SnGe₄S₃Te₂ (space group R3m), (112̄0) surface, thickness t = 6.0 Å / DFT-PBEsol / CBM depth below vacuum: 4.21 eV
Ga₂Te₅ (space group I4/m), (101) surface, thickness t = 15.4 Å / DFT-PBEsol / CBM depth below vacuum: 4.28 eV
PbO₂, film, in (010) orientation,, slab thickness of about 15 Å / HSE12+SOC / CBM depth below vacuum: 7.52 eV
Rb₃RhH₆ (space group Fm3̄m), (110) surface, thickness t = 6.1 Å / HISS / CBM depth below vacuum: 1.08 eV
NbGaF₆ (space group Fm3̄m), (001) surface, thickness t = 9.0 Å / DFT-HSE06 / CBM depth below vacuum: 3.73 eV
K₂CuNbSe₄ (space group Fddd), (100) surface, thickness t = 5.7 Å / DFT-HSE06 / CBM depth below vacuum: 3.21 eV
InSbS₂Se (space group P2₁/m), freestanding sheet, 2L / r2SCAN+D3(BJ) / CBM depth below vacuum: 4.31 eV
Bi2Se2Te, S substituting for Se (3-fold site) in a sheet, 25% S / BLYP (remark: doubtful) / CBM depth below vacuum: 4.06 eV
MgCd₃SeTe₃ (space group P3m1), (112̄0) surface, thickness t = 4.5 Å / DFT-HSE06 / CBM depth below vacuum: 3.11 eV
NaTaN₂ (space group I4̄2d), (110) surface, thickness t = 3.8 Å / DFT-HSE06 / CBM depth below vacuum: 2.62 eV
ordered Mg₀.₅Hg₀.₅O (space group C2/c), (001) surface, thickness t = 10.7 Å / DFT-PBEsol / CBM depth below vacuum: 3.67 eV
Ga8Te3Se5 (space group Cm), sheet, 1 layer / PBEsol+D3 (remark: doubtful) / CBM depth below vacuum: 4.11 eV